ωB97M-V with measured sublimation enthalpies run on the reaction Mo(CH2CHCHCH2)3(g) + 6 HCHO(g) → Mo(s) + 6 C2H2(g) + 6 CO(g) + 9 H2(g) (remark: this method missed its lab check) finished: reaction enthalpy at 298 K = 10.67 eV
ωB97M-V with measured sublimation enthalpies run on reaction AlH3(N(CH3)3)(g) + 1/2 [RhCl3]2(g) → Rh(s) + AlCl3(g) + N(CH3)3(g) + 3/2 H2(g) (remark: this method missed its lab check) finished: reaction enthalpy at 298 K = -5.58 eV
ωB97M-V with measured sublimation enthalpies run on reaction Ru(acac)3(g) + 9 HCOOH(g) → Ru(s) + 24 CO(g) + 39/2 H2(g), acac: acetylacetonate (remark: this method missed its lab check) finished: reaction enthalpy at 298 K = 19.95 eV
ωB97M(2) with measured sublimation enthalpies run on reaction Ir(MeCp)(cod)(g) + 75/4 O2(g) → Ir(s) + 14 CO2(g) + 19/2 H2O(g), cod: 1,5-cyclooctadiene (remark: the same calculation in ωB97M-V missed its lab check) finished: reaction enthalpy at 298 K = -80.44 eV
ωB97M-V with measured sublimation enthalpies and rev-vdW-DF2's formation energy of the solid run on reaction MoCl5(gas) + 13/4 SiH4(gas) ⟶ MoSi2(solid) + 5/4 SiCl4(gas) + 13/2 H2(gas) (remark: this method missed its lab check) finished: reaction enthalpy at 298 K = -6.85 eV